Computed values

Crystal, Space group, Case, Method, Remark, Result
a-InGaZnO (In:Ga:Zn = 3:2:1), -, "In atom (bonded to 5 O; 3.92 Å from the defect) at interstitial H (charge -1; as a hydroxyl; nearest metals In at 2.6 Å, Zn at 2.6 Å, In at 2.7 Å, Ga at 2.8 Å and Ga at 3.0 Å)", r2SCAN meta-GGA, "not checked against measurements; a learned potential made the glass; it may ionize in a larger cell; metals trap two of the electrons, and in HSE06 such forms are almost never as stable as charge +1; without the cell's charged background, about 0.2 eV higher per unit of positive charge; with the core hole its sign may differ", "initial-state In 1s binding energy relative to the average for indium in the defect-free film 0.76 eV; initial-state contribution to the In 1s binding energy shift, referenced to the same atom with no defect present -0.07 eV"
C, Fd-3m, "Ge on C's site next to Mg on C's site, charge +1, spin 1/2, about Cs symmetry, nucleus: C with 3 C at 1.51 to 1.53 Å and 1 Ge at 1.85 Å, 4.26 Å from the atom with the most spin", DD-PBE0 on HSE06 geometries, -, ¹³C Fermi contact term a 19.5 MHz; axial component b of the carbon-13 hyperfine tensor (A∥ = a + 2b) 11.0 MHz; net unpaired spin inside the atomic Voronoi polyhedron 0.086 electrons
wurtzite AlN, -, "O replacing N next to Sc replacing Al, charge +1, atom: Sc with 3 N at 2.02 to 2.06 Å and 1 O at 2.10 Å, part of the defect", r2SCAN meta-GGA, -, QTAIM atomic charge of Sc in the ground state 1.87 e
Al8SbAs7, F-43m, "Ir on Al's site, an ordered alloy, on the 16e site with 3 As + 1 Sb neighbours at a mean 2.49 Å", r2SCAN with HSE06 band edges, -, lowest stable net charge -1 e
NbSi2, P6222, "Pt migration by the vacancy mechanism, on Nb's site, paired with a vacancy of Nb, rich limits set by the pure elements or spontaneous vacancies, ignoring other compounds", RPBE on r2SCAN geometries, the same calculation in r2SCAN missed its lab check; an upper bound; diffusion in real samples may be far faster, Nb-rich activation energy for diffusion via equilibrium vacancies 7.88 eV; Si-rich activation energy for diffusion via equilibrium vacancies 6.29 eV
C_O-H complex near the a-SiO₂/a-InGaZnO₄ interface, -, "within non-crystalline InGaZnO₄, 6.4 Å from interface no. 2", HISS, one site in one model; the glass itself may hold the carrier; includes a wider rearrangement of the stack; an unsure charge correction; its depth differs with its charge; the same calculation in HSE06 missed its lab check, "Et − Ev (+7/+5), a-InGaZnO₄ 2.66 eV"
rutile TiO2 with 2 Sc for Ti and 1 O vacancy in 8 formula units, -, "lowest arrangement found, (101) film clamped to the lattice of SnO2, space group P1, the ideal rutile cell's axes", DFT (PBEsol), not checked against measurements; the film keeps a shear from its dopants' order; undoped rutile TiO2 comes out much too soft; includes local shifts around the defects, polarization estimated from nominal ionic charges 8.1 μC/cm²
HfZrO₄, Pc, "Al replacing Hf next to a H interstitial, polar orthorhombic phase, Hf and Zr in alternate (001) planes, charge +1, spin 1/2, about C1 symmetry, nucleus: Al with 6 O at 1.86 to 2.14 Å and 1 H at 2.13 Å, part of the defect, 2.14 Å from the atom with the most spin", r2SCAN on HSE06 geometries, "a lower, rearranged state exists", aluminum-27 nuclear quadrupole coupling eQV_zz/h 4.10 MHz; net unpaired spin inside the atomic Voronoi polyhedron -0.005 electrons
β-Si₃N₄(0001) with 6.0 OH/nm² and 6.0 NH/nm², -, "band of the O-H stretch of hydrogen-bonded OH bonded to Si (one mode per cell) at the reacting site after the step O-H* + SiMe3(NMe2) → O-SiMe3* + HNMe2, in-plane cell area of 1.5 nm²", r2SCAN+rVV10, such values missed their lab check in r2SCAN+rVV10; the product may have lower forms; rough for a hydrogen-bonded group, ν_anh (Morse estimate) 3296 cm⁻¹
t-phase Hf₀.₅Zr₀.₅O₂ (P42/nmc) with 12.5% Y (cation-site basis) and 3.12% compensating O vacancies (O-site basis), -, "on a (001) polar-phase template at +2% epitaxial strain, in its own energetically favored orientation, one Hf₁₄Zr₁₄Y₄O₆₂ quasirandom configuration", HSE06 on r2SCAN+rVV10 geometries, "not checked against measurements; the tetragonal cell is distorted, and is tetragonal only on average", "highest occupied electronic level measured from that of the polar Pca2_1 film, with energies lined up at the anions -0.01 eV; conduction band minimum relative to that of the polar Pca21 film (aligned at the anions) 0.25 eV"
gaseous GaMe2(NiPr2), -, name: (diisopropylamido)dimethylgallium, G0W0@ωB97X-D3(BJ)//ωB97X-D3(BJ), not checked against measurements, "IE of occupied level 20, numbered from the top with degenerate levels merged 25.1 eV; IE of occupied level 21, numbered from the top with degenerate levels merged 25.2 eV; IE of occupied level 22, numbered from the top with degenerate levels merged 27.3 eV"
reaction NiCl₂(gas) + 2/3 NH₃(gas) ⟶ Ni(solid) + 1/3 N₂(gas) + 2 HCl(gas), -, -, r2SCAN+rVV10//rev-vdW-DF2, "this method missed its lab check, putting depositions too far uphill", "reaction energy (electronic) -0.41 eV; reaction free energy ΔG(T = 200 °C, pi = 1 bar for each gas) -0.84 eV; reaction free energy ΔG(T = 300 °C, pi = 1 bar for each gas) -0.89 eV; reaction free energy ΔG(T = 400 °C, pi = 1 bar for each gas) -0.94 eV"
"1T-HfSe₂ monolayer, free-standing, with adjacent upper-face and lower-face Se vacancies at minimum separation and one Ca atom", -, -, RPBE on r2SCAN+rVV10 geometries, the same calculation in r2SCAN+rVV10 missed its lab check; may not be converged; the empty opening is metastable, "energy at the top of the pass-through barrier, relative to the atom far from the sheet -0.74 eV; energy at the through-sheet saddle point with respect to an adatom on the defect-free sheet 2.01 eV"
oxygen vacancy near the SiO₂/Si(110) interface, -, "2.4 Å from interface 1 in a-SiO₂, coordinated by 2 Si", HSE06 hybrid DFT, one site in one model; this method missed its lab check, "isotropic hyperfine coupling constant A_iso of the 29Si nucleus with the most spin density, charge state +1 -1106.6 MHz"
the gas-phase protolysis Pt(CH3)CpCl2 + HCl → PtCpCl3 + CH4, -, -, ωB97M-V//ωB97X-D3(BJ), -, Eckart tunneling correction factor for the highest transition state at 100 °C 1; Eckart tunneling correction factor for the highest transition state at 200 °C 1; Eckart tunneling correction factor for the highest transition state at 300 °C 1; Eckart tunneling correction factor for the highest transition state at 400 °C 1
NbC, Fm-3m, Be interstitial, PBEsol on r2SCAN geometries, not checked against measurements; the ideal crystal is unstable in this method, Be defect formation energy (reference: elemental bulk Be) 2.81 eV